Simulation summary

crystal  case  theory  remark  ALD window upper limit (scan range 50–400 °C) [°C]
thermal-mode ALD Ru on Ru(0001) (precursor: Ru(Me-amd)2(CO)₂, co-reactant: N₂H₄)  doses: 10 Pa for 2 s then 100 Pa for 10 s, with 5 s purges, Me-amd: N,N'-dimethylacetamidinate  a mean-field microkinetic model on rev-vdW-DF2 (worse than guessing on published processes)  this model missed its lab check; the model has no sink for the precursor's carbon, so any that stays limits growth; no sign that the precursor is stable; rests on which adsorbates are assumed to crowd each other; the precursor may go on decomposing, so the real window may end far lower; the film may be impure  400
ABC-type thermal ALD of Rh on Rh(111) (A = Rh(CH₂CHCH₂)₃, B = O₂, C = CH₃OH)  doses: 10 Pa for 2 s then 100 Pa for 10 s then 100 Pa for 10 s, with 5 s purges  a mean-field microkinetic model on r2SCAN+rVV10//rev-vdW-DF2 (worse than guessing on published processes)  this model missed its lab check; depends on steps whose barriers are unknown; the model has no sink for the precursor's carbon, so any that stays limits growth; no sign that the precursor is stable; the slab's lower magnetic state isn't used  400